Simulation summary

| crystal | system | functional | remark | result |
|---|---|---|---|---|
| H-terminated Ge(100)-(2×1) (one H per dimer atom) | band of the Ge-H stretch of GeH bonded to three Ge (4 modes per cell) at the reacting site before the step Ge-H* + Hf(NMe2)4 → Ge-Hf(NMe2)3* + HNMe2, 1.3 nm² surface cell | rev-vdW-DF2 | - | harmonic wavenumber (intensity-weighted mean) 1965 cm-1 |
| the aqueous reaction H2O + Ge(GeH3)3(OGeH3) → GeH3(OH) + Ge(OH)(GeH3)3 | undissociated molecules at 1 mol/L in pure water, no explicit solvent | LC-ωPBE-D3(BJ)/SMD//B3LYP-D4 | checked against only a few measurements | Gibbs energy of reaction at 25 °C -2.0 kJ/mol |